DFT results

When BaHf$_{2}$O$_{6}$Sr (I$\bar{4}$2m) is calculated with BLYP, the m$_{e}$* is 0.67 mₑ.

When lanthanum zirconium oxide pyrochlore is calculated with GGA-PBEsol, the m$_{e}$* is 0.96 mₑ.

When Mg2SnSiP4 (I-4) is calculated with PBE+D3, the m$_{e}$* is 0.48 mₑ.

We ran rev-vdW-DF2+U on O$_{3}$RuTi (R3c) and found that its m$_{e}$* is 1.82 mₑ.

We ran WC on MgCd3O4 (Pm) (remark: doubtful: the gap is so narrow that the bands may be inverted) and found that its m$_{e}$* is 0.09 mₑ.

We ran GGA-PBEsol on AlAs$_{2}$GaInP (Cc) and found that its m$_{e}$* is 0.07 mₑ.

We ran rVV10 on chromium(III) oxide chloride (CrOCl) (Pmmn) and found that its m$_{e}$* is 1.38 mₑ.

We ran AM05 on SSe$_{2}$Te$_{3}$Zn$_{6}$ (P31m) and found that its m$_{e}$* is 0.10 mₑ.